DFT results

At the r2SCAN on rescaled PBEsol geometries level, an unsupported nanowire of diameter 1.25 nm with its axis along [111], made of platinum (Fm-3m) (55 atoms per period) shows a density of states at the Fermi level of 1.75 states/(eV atom).
At the HSE06 (partly with r2SCAN force constants) + T-matrix and Boltzmann transport level, fluorine at a substitutional site (F_Si) in diamond cubic silicon (defect charge +1, F in a relaxed off-site position, scattering by free carriers excluded, 1e20 defects per cm³) (remark: the same calculation in r2SCAN missed its lab check on dopants that give free carriers; from a small supercell, whose images affect the defect strongly; rough, as an atom is too loosely held to be harmonic; rough, as it relaxed to another structure than r2SCAN's; that move may be an artifact of one k-point; rough, as its distortion may be an artifact of one k-point) shows a lattice thermal conductivity at 300 K (free paths limited by boundaries to 20 nm) of 11.3 W/(m K), a lattice thermal conductivity at 300 K (free paths limited by boundaries to 100 nm) of 18.0 W/(m K) and a lattice thermal conductivity at 300 K (free paths limited by boundaries to 1000 nm) of 22.0 W/(m K).
At the ωB97M-V/SMD//B3LYP-D4 level, the aqueous cleavage of the Si-Si bond of SiH2(OH)-Si(SiH3)(GeH3)2 (a cluster model of SiGe) by HF (3 further explicit waters, etchant at 1 mol/L, associative path) (remark: this method missed its lab check) shows a Gibbs energy of the reactant complex relative to the separated reactants (25 °C) of 21.7 kJ/mol, a Gibbs energy of the first transition state relative to the separated reactants (Si-F forms and 2 H transfers, 25 °C) of 54.3 kJ/mol, a Gibbs energy of the first intermediate relative to the separated reactants (adduct, 25 °C) of 47.4 kJ/mol, a Gibbs energy of the second transition state relative to the separated reactants (Si-Si breaks, 25 °C) of 59.5 kJ/mol, a Gibbs energy of the second intermediate relative to the separated reactants (with the bond broken and a new group on the center, 25 °C) of 44.5 kJ/mol and a Gibbs energy of the product complex relative to the separated reactants (25 °C) of -86.7 kJ/mol.
According to ωB97M-V/C-PCM//B3LYP-D4, the aqueous cleavage of the B-O bond of B(OH)2-OSi(OH)3 (a cluster model of borosilicate glass) by water (helped by ethylenediamine) (with 3 extra explicit water molecules and 1 M etchant, via an associative route) (remark: this method missed its lab check) has a Gibbs energy of the reactant complex relative to the separated reactants (25 °C) of 2.0 kJ/mol, a Gibbs energy of the first transition state relative to the separated reactants (B-O forms, 25 °C) of 36.3 kJ/mol, a Gibbs energy of the first intermediate relative to the separated reactants (adduct, 25 °C) of 36.8 kJ/mol, a Gibbs energy of the second intermediate relative to the separated reactants (adduct, 25 °C) of -17.8 kJ/mol, a Gibbs energy of the third transition state relative to the separated reactants (B-O breaks, 25 °C) of 32.2 kJ/mol and a Gibbs energy of the product complex relative to the separated reactants (25 °C) of -2.3 kJ/mol.
According to LAK on r2SCAN geometries, an In atom (bonded to 6 O at 2.06 to 2.40 Å) in low-density non-crystalline InGaZnO4 (mass density 5.53 g/cm³) (quenched sample no. 6, free of defects) (remark: such values missed their lab check, which had only other elements; a learned potential made the glass) has a quadrupole coupling C_Q of ¹¹⁵In of 203 MHz.
At the ωB97M-V//ωB97X-D3(BJ) level, the gas-phase ion-pair formation e⁻ + SiH3Et → SiH2Et⁺ + H⁻ + e⁻ (remark: not checked against measurements) shows a thermochemical threshold energy at 0 K of 10.12 eV.
At the PBE0-D3(BJ)//ωB97X-D3(BJ) level, the gas-phase dissociative electron attachment e⁻ + SnMe(NMe2)2 → SnMe(NMe2)⁻ + NMe2 (remark: not checked against measurements) shows a thermochemical threshold energy at 0 K of 0.53 eV.
At the ωB97M-V//ωB97X-D3(BJ) level, the gas-phase dissociative electron attachment e⁻ + Ge2H4 → GeH2GeH + H⁻ (parent molecule: digermene) (remark: not checked against measurements) shows a thermochemical threshold energy at 0 K of 1.94 eV.
At the ωB97X-D3(BJ) level, gaseous Cl2O⁻ (doublet, much stretched, anion of: dichlorine monoxide) shows a harmonic wavenumber (mode 1 of 3 in ascending order) of 131 cm-1, a harmonic wavenumber (mode 2 of 3 in ascending order) of 258 cm-1 and a harmonic wavenumber (mode 3 of 3 in ascending order) of 760 cm-1.
At the DLPNO-CCSD(T)/CBS//B3LYP-D4 plus ωB97M-V/SMD solvation level, the aqueous cleavage of the B-O bond of [B(OH)3-OH]⁻ by HF (3 further explicit waters, etchant at 1 mol/L, dissociative path) (remark: this method missed its lab check) shows a Gibbs energy barrier at 25 °C (largest rise from the reactants or any minimum reached first) of 27.0 kJ/mol and a log10 of the Eyring rate per bond in s⁻¹ (25 °C, 1 mol/L of etchant) of 8.1.
At the PW6B95-D3(BJ)//ωB97X-D3(BJ) level, the gas-phase protolysis NbCl5 + (CH3)3CNH2 → Nb((CH3)3CNH)Cl4 + HCl (remark: the same calculation in ωB97M-V missed its lab check on activation energies) shows an activation enthalpy at 298 K (from separated reactants, singlet path) of 30.1 kJ/mol.
According to G0W0@r2SCAN + r2SCAN relaxation energies, an interstitial chlorine atom (Cl_i) in zinc-blende gallium(III) phosphide (F-43m) (remark: a lower state may be missing; not converged with the cell's size; not checked against measurements) has a transition level above valence band (+1/-1) of 1.66 eV.
According to r2SCAN+rVV10, a free-standing (011) slab of monoclinic (P21/c) HfO2 with 8 cation layers (37 Å² surface cell, each side modified by 1 × (−3 O, +2 N)) (remark: not checked against measurements) has a spacing between cation layers 1 and 2 (counted from the surface, mean of both faces) of 1.347 Å, a spacing between cation layers 2 and 3 (counted from the surface, mean of both faces) of 2.176 Å, a spacing between cation layers 3 and 4 (counted from the surface, mean of both faces) of 1.524 Å and a spacing between cation layers 4 and 5 (counted from the surface, mean of both faces) of 2.148 Å.
According to harmonic transition-state theory on r2SCAN+rVV10//rev-vdW-DF2, the reaction SiCl2OC(CH3)(CHC(CH3)(O))* → acac* + SiCl2* on Ni/Si-terminated NiSi(010) (axes b < a < c) (acac: acetylacetonate) (remark: the same calculation in rev-vdW-DF2 missed its lab check on barriers; the barrier may be too low, as DFT didn't follow the whole path) has a log10 of the forward rate constant in s⁻¹ (200 °C) of 8.8, a log10 of the forward rate constant in s⁻¹ (300 °C) of 9.5, a log10 of the forward rate constant in s⁻¹ (400 °C) of 9.9 and a log10 of the backward rate constant in s⁻¹ (300 °C, per site at unit coverages) of 1.2.
According to ωB97M(2)//PBE0-D3(BJ), the gas-phase reaction Si(NHiPr)(OMe)3 → Si(NH2)(OMe)3 + propene (remark: not checked against measurements) has a reaction enthalpy at 298 K of 70.5 kJ/mol.
According to DFT-PBEsol, Th at the Ir(111)/TaN(0001) coincidence interface with N-terminated WC-type TaN (interfacial solute density of one atom per 1.02 nm², 16:13 surface cells in coincidence at 13.9°, TaN side strained by 2.7% and 2.7%) (remark: the same calculation in r2SCAN missed its lab check; an idealized interface, with no sites tried inside the TaN; the fracture surfaces are metastable) has a Rice-Wang change in the work of separation per solute atom (negative if embrittling) (solute on the TaN fracture surface) of -0.42 eV.